Computed values

Compound, Symmetry, Case, Functional, Remark, Defect formation energy [eV]
Sn₃Ge₃Si₂, R3m, "neutral missing tin atom (next to 1 Ge and 3 Sn), 32-atom cell, from the pure elements", r²SCAN-L, doubtful: it includes the strain energy of another functional's geometry, 0.21
CaPt3Al2, P6/mmm, "neutral Ca interstitial, 36-atom cell, from the pure elements", DFT-HSE06, doubtful: it includes the strain energy of another functional's geometry, 0.16
Zn4SSeTe2, Pmm2, "neutral Te-on-Zn antisite (next to 2 Se and 2 Te), 32-atom cell, from the pure elements", DFT (LDA), doubtful: it includes the strain energy of another functional's geometry, 2.73
barium hafnium molybdenum oxide Ba₃Hf₂MoO₉, P3̄m1, "neutral missing oxygen atom (next to 1 Hf and 1 Mo), 30-atom cell, from the pure elements", r²SCAN+D3(BJ)-ATM, -, 5.85
magnesium rhodium aluminum germanide Mg₂RhAl₄Ge₂, C2/m, "neutral missing germanium atom, 36-atom cell, from the pure elements", optB86b-vdW, doubtful: it includes the strain energy of another functional's geometry, 1.58
strontium platinum zinc antimonide SrPt₄ZnSb, P1̄, "neutral missing platinum atom (site 3 of 4), 42-atom cell, from the pure elements", SOGGA, doubtful: it includes the strain energy of another functional's geometry, 2.36
In-Ga compound In₆Ga, C2/m, "neutral indium-on-gallium antisite, 28-atom cell, In-rich", DFT-r2SCAN, -, 0.10
Ge₁₀Si₅C, P1, "neutral missing germanium atom (site 10 of 10), 32-atom cell, from the pure elements", DFT (LDA), doubtful: it includes the strain energy of another functional's geometry, 2.40
Hf-Cu-Ga compound Hf₃Cu₆Ga₅, C2/m, "neutral missing gallium atom (5-fold site), 28-atom cell, from the pure elements", r²SCAN+SOC, doubtful: it includes the strain energy of another functional's geometry, 2.20
SnSi₃C, Cm, "neutral missing tin atom (4-fold site), 30-atom cell, from the pure elements", MACE-MPA-0 (machine-learned potential), -, -0.38
TmAl₃B₄O₁₂, R32, "neutral missing boron atom (site 1 of 2), 40-atom cell, from the pure elements", DFT-r2SCAN, doubtful: the cell isn't fully relaxed, 11.73
La-Ag-Zn compound La₃Ag₃Zn₈, C2/m, "neutral missing lanthanum atom (site 2 of 2), 28-atom cell, from the pure elements", MACE-MPA-0 (machine-learned potential), -, 2.75
scandium hafnium zirconium nitride ScHf₂ZrN₄, P2/m, "neutral missing hafnium atom (site 1 of 2), 32-atom cell, from the pure elements", PET-MAD-S 1.6 (machine-learned potential), -, 2.94
Ca2Rh3Zn, R-3m, "neutral Zn-on-Rh antisite, 24-atom cell, from the pure elements", r²SCAN+SOC, -, -0.17
Mo₄SSe₃Te₄, P1, "neutral missing tellurium atom (site 4 of 4), 24-atom cell, from the pure elements", SCAN, doubtful: it includes the strain energy of another functional's geometry, 2.15
cesium rubidium gold phosphide CsRbAuP, Ama2, "neutral helium interstitial, 32-atom cell, from the pure elements", r²SCAN+SOC, doubtful: it includes the strain energy of another functional's geometry, 0.56
Au5Cu7, C2/m, "neutral Cu vacancy (site 1 of 4), 36-atom cell, Cu-rich", PET-OMat-S (machine-learned potential), -, 0.63
La-Al-Sn compound La₉AlSn₂, P4/mmm, "neutral missing lanthanum atom (site 2 of 4), 24-atom cell, from the pure elements", MS-PBEl, doubtful: it includes the strain energy of another functional's geometry, 1.34
Fe-Al compound Fe₃Al₄, C2/m, "neutral missing iron atom (next to 7 Al and 5 Fe), 42-atom cell, Al-rich", DFT-r2SCAN, doubtful: it includes the strain energy of another functional's geometry, 1.02
InGa6AlN8, F-43m, "neutral N interstitial, 32-atom cell, from the pure elements", DFT-PBEsol, -, 4.09
Ga₇AlN₅P₃, Pm, "neutral missing gallium atom (site 1 of 7), 32-atom cell, from the pure elements", DFT-HSE06, doubtful: it includes the strain energy of another functional's geometry, 4.35
lead cadmium telluride Pb₆CdTe₇, I4/mmm, "neutral missing tellurium atom (site 2 of 4), 28-atom cell, from the pure elements", DFT-r2SCAN, doubtful: it includes the strain energy of another functional's geometry, 2.27
Ag-Al compound Ag₄Al₃, P1, "neutral missing silver atom (site 4 of 4), 28-atom cell, Al-rich", DFT-r2SCAN, -, 0.63
AgAt (silver astatide), F4̄3m, "neutral missing astatine atom, 32-atom cell, At-rich", rSCAN, doubtful: it includes the strain energy of another functional's geometry, 2.12